Computed values

| Compound | Case | Theory | Remark | Result |
|---|---|---|---|---|
| amorphous InGaZnO4 (cooled at 3 K/ps) | Ga atom (bonded to 5 O at 1.83 to 2.18 Å), defect-free, quenched sample 5 | r²SCAN | such values missed their lab check; a learned potential made the glass | ⁷¹Ga C_Q 12.4 MHz; η_Q 0.10 |
| non-crystalline In–Ga–Zn oxide with [In]:[Ga]:[Zn] = 1:3:2 | Ga atom (bonded to 5 O; 3.83 Å from the defect) at interstitial H (charge -1; as H on metal; nearest metals Zn at 1.9 Å, In at 1.9 Å, Ga at 2.6 Å, In at 2.8 Å and Zn at 2.8 Å) | r²SCAN | such values missed their lab check; a learned potential made the glass; usually not the lowest form at this charge; includes a lasting rearrangement of the glass; the sign means little, as η is near 1 | ⁷¹Ga C_Q 20.2 MHz; η_Q 0.94 |
| non-crystalline In–Ga–Zn oxide with [In]:[Ga]:[Zn] = 2:1:1 | Ga atom (bonded to 5 O; 3.81 Å from the defect) at interstitial H (charge +1; as a hydroxyl; nearest metals In at 2.6 Å, In at 2.7 Å, In at 2.7 Å, Zn at 2.8 Å and Ga at 3.2 Å) | r²SCAN | such values missed their lab check; a learned potential made the glass | ⁷¹Ga C_Q 6.8 MHz; η_Q 0.53 |
| amorphous-phase Ga2O3 | Ga atom (neighbours O at 1.86, 1.88 and 1.90 Å; H at 1.56 Å; nearest metal Ga at 2.90 Å; 1.56 Å from the defect) at an O vacancy holding two H (charge 0; as two H on metals; the missing O was bonded to 3 Ga; nearest metals Ga at 1.7 Å, Ga at 1.9 Å, Ga at 2.1 Å, Ga at 2.9 Å and Ga at 3.2 Å) | r²SCAN | such values missed their lab check; a learned potential made the glass | ⁷¹Ga C_Q 29.8 MHz; η_Q 0.08 |
| non-crystalline In–Ga–Zn oxide with [In]:[Ga]:[Zn] = 5:1:6 | Ga atom (bonded to 4 O; to 5 O without the defect; 2.05 Å from the defect) at an O vacancy (charge +2; the missing O was bonded to 1 In, 1 Ga and 2 Zn; nearest metals Zn at 2.0 Å, Ga at 2.1 Å, In at 2.3 Å, Zn at 2.8 Å and Zn at 3.0 Å) | LAK on r2SCAN geometries | such values missed their lab check; a learned potential made the glass | ⁷¹Ga C_Q 27.1 MHz |